Computed values

With HSE06, we obtain for the In2Ga3As3Sb2(100) surface (No. 44) (8.5 Å thick film) a valence band maximum below the vacuum level of 5.1 eV.
Calculations on LaPd3Ge (No. 74) with r2SCAN yield an E_form of -0.8 eV per atom.
Calculations on CuTa2O6 (copper(II) tantalate) (No. 2) with LDA+U (remark: not the ground state) yield a net magnetic moment μ of 0.1 μ_B/atom.
With r2SCAN, we obtain for the Ga3N2P(100) surface (No. 44) (6.8 Å thick film) a CBM depth below vacuum of 3.7 eV.
Calculations on Ca3Pt6PdB2 (No. 12) with r2SCAN yield a cell length a of 9.519 Å, a length of lattice vector b of 5.493 Å and a unit cell dimension c of 8.216 Å.
With MACE-MPA-0 (machine-learned potential), we obtain for the Hf4NbN4(001) surface (No. 87) (4.5 Å thick film) a specific surface energy of 1.6 J m⁻².
Calculations on arsenic on the sulfur site (next to 1 Hf) in Ba2HfOS3 (No. 71) (1 out of 15) with HISS yield a computed largest eigenvalue gap in the neighborhood of the Fermi level of 1.795 eV, a computed ε(lowest unoccupied) − ε(highest occupied) of 1.795 eV, a net μ_spin per cell of 1 Bohr magnetons and a largest atomic spin magnetic moment of 0.532 Bohr magnetons.
With PBEsol, we obtain for the (100) surface of LaMnFeSi2 (I-4m2) (5.9 Å film) a WF of 3.7 eV.
With HSE06, we obtain for Sn2SiGeO8 (No. 119) an average volume per atom of 11 Å³ per atom.
Calculations on RaTe (radium telluride) (No. 225) with HSE06 yield a cell length a of 7.240 Å, a density ρ of 6.190 g/cc, a nearest-neighbor distance averaged over all atoms of 3.620 Å and an avg. distance from Ra to its 6 NNs of 3.620 Å.
Calculations on a neutral vacant platinum site (3-fold site) in Pt2S3 (platinum sesquisulfide) (No. 166) (40-atom host supercell) with r²SCAN+rVV10 yield a mean radial shift ⟨Δr⟩ of the defect's first neighbours (negative if inward) of -0.341 Å and a largest displacement of a host atom of 0.388 Å.
With HSE12s, we obtain for the NbMnAs(10-10) surface (No. 189) (16.7 Å thick film) (remark: not the ground state) a computed energy gap of 0.0 eV.